Calculated properties

trigonal CdHgPb<sub>2</sub>Se<sub>4</sub> (P3m1) by DFT-PBEsol => theoretical energy band gap 0.44 eV
orthorhombic Mg<sub>2</sub>STe (Pmc2<sub>1</sub>) by DFT-PBEsol => elastic-constant Debye temperature T<sub>D</sub> 229.8 K
monoclinic Cl<sub>9</sub>Cs<sub>4</sub>I<sub>3</sub>Pb<sub>4</sub> (Pm), +2% biaxial strain in the (100) plane by DFT-HSE06 => theoretical energy band gap 3.43 eV
Mg2Sn2PAs3 (Cc) by DFT-r2SCAN => relative energy E<sub>rel</sub> (reference: C2 ordering) 36.59 meV/atom
cubic AuF<sub>6</sub>P (Fm-3m), on the lattice of AuAsF6 by DFT-HSE06 => theoretical minimum direct energy gap 3.468 eV
orthorhombic Al<sub>6</sub>Eu<sub>2</sub>MgZn (C222), +1.5% biaxial strain in the (100) plane by DFT-PBEsol => spin polarisation near the Fermi level 70.74 %, maximum local spin moment 6.801 Bohr magnetons, E(ε) − E(0) 3.877 meV/atom, ⟨σ<sub>∥</sub>⟩ (tension positive) 1.984 GPa
Ru2CuNiAl4 (P4mm) by mBEEF => ΔE<sub>f</sub> -0.72 eV per atom
monoclinic CrNbO<sub>6</sub>Sr<sub>2</sub> (C2/m), spins ferromagnetic by DFT-PBEsol (remark: doubtful) => harmonic mean of the directional hole effective masses 3.088 m_0